Simulation summary

| Crystal | Space group | System | Theory | Remark | Result |
|---|---|---|---|---|---|
| Nb4N3 | I4/mmm | H migration by the interstitial mechanism | r2SCAN meta-GGA | not checked against measurements; a lower path may have been missed | E_m (3D diffusion, without ZPE) 3.39 eV; ZPE-corrected migration barrier for 3D diffusion 3.51 eV |
| hexagonal Ti | P6₃/mmc, No. 194 | Sᵢ migration | PBEsol on rescaled r2SCAN geometries | not checked against measurements | E_m (3D diffusion, without ZPE) 1.40 eV; E_m for 3D diffusion (incl. r2SCAN ZPE) 1.37 eV |
| cubic Pd | Fm3̄m, No. 225 | Arᵢ migration, resting state: Ar_Pd + kicked-out Pd | r2SCAN+rVV10 on rescaled r2SCAN geometries | not checked against measurements; run without spin, though r2SCAN would give the crystal moments; the small cell strains the interstitial, raising its energy; the small cell strains the saddle, raising its energy; a lower path may have been missed; reaching this path from the most stable site may cost more | E_m (3D diffusion, without ZPE) 0.15 eV; E_m for 3D diffusion (incl. r2SCAN ZPE) 0.15 eV |
| cubic RuAl | Pm3̄m, No. 221 | Iᵢ migration, resting state: I_Al + kicked-out Al | r2SCAN meta-GGA | not checked against measurements; the lowest interstitial has a host atom off its site, which may take a high barrier to reach; the small cell strains the interstitial, raising its energy; the small cell strains the saddle, raising its energy; reaching this path from the most stable site may cost more | E_m (3D diffusion, without ZPE) 1.64 eV; ZPE-corrected migration barrier for 3D diffusion 1.63 eV |
| cubic AuAl₂ | Fm3̄m, No. 225 | Pᵢ migration, resting state: P_Au + kicked-out Au | r2SCAN meta-GGA | not checked against measurements; the lowest interstitial has a host atom off its site, which may take a high barrier to reach; in the undisturbed crystal it would dissolve less, bind to vacancies more strongly and perhaps move faster; reaching this path from the most stable site may cost more | E_m (3D diffusion, without ZPE) 1.11 eV; ZPE-corrected migration barrier for 3D diffusion 1.11 eV |
| Nb | Im-3m | F migration by the interstitial mechanism | r2SCAN+rVV10 on rescaled r2SCAN geometries | not checked against measurements | E_m (3D diffusion, without ZPE) 0.60 eV; E_m for 3D diffusion (incl. r2SCAN ZPE) 0.60 eV |
| Pt | Fm-3m | S migration by the interstitial mechanism | PBEsol on rescaled r2SCAN geometries | not checked against measurements; run without spin, though r2SCAN would give the crystal moments; the small cell strains the interstitial, raising its energy; the small cell strains the saddle, raising its energy | E_m (3D diffusion, without ZPE) 0.90 eV; E_m for 3D diffusion (incl. r2SCAN ZPE) 0.88 eV |
| cubic TiN | Fm3̄m, No. 225 | Cᵢ migration, resting state: C_N + kicked-out N | r2SCAN meta-GGA | not checked against measurements; a lower path may have been missed | E_m (3D diffusion, without ZPE) 1.95 eV; ZPE-corrected migration barrier for 3D diffusion 1.93 eV |
| WN | Pm-3m | O migration by the interstitial mechanism, at rest O takes a site of N and pushes that atom out | r2SCAN meta-GGA | not checked against measurements; the lowest interstitial has a host atom off its site, which may take a high barrier to reach; in the undisturbed crystal it would dissolve less, bind to vacancies much more strongly and perhaps move faster; the barrier for three-dimensional diffusion is at rougher settings; one hop wasn't confirmed by a DFT saddle, so a barrier may be higher; a lower path may have been missed; reaching this path from the most stable site may cost more | E_m (3D diffusion, without ZPE) 5.87 eV; ZPE-corrected migration barrier for 3D diffusion 5.87 eV |
| orthorhombic Ni₂Si | Pnma, No. 62 | Clᵢ migration | r2SCAN+rVV10 on rescaled r2SCAN geometries | not checked against measurements; the small cell strains the interstitial, raising its energy; the small cell strains the saddle, raising its energy; an unconverged hop may be higher | E_m (3D diffusion, without ZPE) 0.84 eV; E_m for 3D diffusion (incl. r2SCAN ZPE) 0.84 eV |
| hexagonal NbN | P6̄m2, No. 187 | Fᵢ migration | RPBE on rescaled r2SCAN geometries | not checked against measurements | E_m (3D diffusion, without ZPE) 3.89 eV; E_m for 3D diffusion (incl. r2SCAN ZPE) 3.84 eV |
| hexagonal V₂AlC | P6₃/mmc, No. 194 | Clᵢ migration | PBEsol on rescaled r2SCAN geometries | not checked against measurements | E_m (3D diffusion, without ZPE) 4.60 eV; E_m for 3D diffusion (incl. r2SCAN ZPE) 4.60 eV |
| VN | P-6m2 | F migration by the interstitial mechanism, on the way F takes a site of N and pushes that atom out | PBEsol on rescaled r2SCAN geometries | not checked against measurements; a lower path may have been missed | E_m (3D diffusion, without ZPE) 3.82 eV; E_m for 3D diffusion (incl. r2SCAN ZPE) 3.77 eV |
| trigonal Ta₂N | P3̄1m, No. 162 | Heᵢ migration | r2SCAN meta-GGA | not checked against measurements; reaching this path from the most stable site may cost more | E_m (3D diffusion, without ZPE) 0.62 eV; ZPE-corrected migration barrier for 3D diffusion 0.60 eV |
| tetragonal TiAl₃ | I4/mmm, No. 139 | Arᵢ migration, resting state: Ar_Al + kicked-out Al | PBEsol on rescaled r2SCAN geometries | not checked against measurements; the lowest interstitial has a host atom off its site, which may take a high barrier to reach; in the undisturbed crystal it would dissolve less, bind to vacancies much more strongly and perhaps move faster; reaching this path from the most stable site may cost more | E_m (3D diffusion, without ZPE) 1.37 eV; E_m for 3D diffusion (incl. r2SCAN ZPE) 1.38 eV |
| cubic ZrN | Fm3̄m, No. 225 | Pᵢ migration, resting state: P_N + kicked-out N | r2SCAN+rVV10 on rescaled r2SCAN geometries | not checked against measurements; the small cell strains the saddle, raising its energy | E_m (3D diffusion, without ZPE) 2.96 eV; E_m for 3D diffusion (incl. r2SCAN ZPE) 2.93 eV |
| cubic Ni₃Si | Pm3̄m, No. 221 | Iᵢ migration, resting state: I_Si + kicked-out Si | r2SCAN+rVV10 on rescaled r2SCAN geometries | not checked against measurements; the lowest interstitial has a host atom off its site, which may take a high barrier to reach; the whole cell distorts with the interstitial, so it may depend much on the cell's size; the small cell strains the interstitial, raising its energy; the small cell strains the saddle, raising its energy; a lower path may have been missed; reaching this path from the most stable site may cost more | E_m (3D diffusion, without ZPE) 2.13 eV; E_m for 3D diffusion (incl. r2SCAN ZPE) 2.12 eV |